[DFT (r2SCAN)] Tb3Cu4Si4 (space group Immm): absorption of a small sphere in water (400 to 700 nm) = 12 μm²/μm³, absorption of a small sphere in water (700 to 1350 nm) = 4.8 μm²/μm³
[DFT (r2SCAN)] Sc5BeAl4 (space group P4/mmm): absorption of a small sphere in water (400 to 700 nm) = 14 μm²/μm³, absorption of a small sphere in water (700 to 1350 nm) = 3.8 μm²/μm³
[DFT (r2SCAN)] Y2Rh2Au (space group P4/mbm): absorption of a small sphere in water (400 to 700 nm) = 14 μm²/μm³, absorption of a small sphere in water (700 to 1350 nm) = 4.2 μm²/μm³
[DFT (r2SCAN)] TiPt2Au (space group Pmmn): absorption of a small sphere in water (400 to 700 nm) = 9.0 μm²/μm³, absorption of a small sphere in water (700 to 1350 nm) = 3.6 μm²/μm³